Calculated properties

| Compound | System | Functional | ²⁷Al quadrupolar coupling constant [MHz] | Atomic spin population (Voronoi partitioning) [electrons] |
|---|---|---|---|---|
| AlN (aluminium nitride) | complex of hafnium substituting for aluminum and beryllium substituting for aluminum (Hf_Al–Be_Al), charge -1, spin 1/2, about C1 symmetry, nucleus: Al with 4 N at 1.87 to 1.92 Å, 2.97 Å from the atom with the most spin | PBEsol on HSE06 geometries | 2.64 | 0.081 |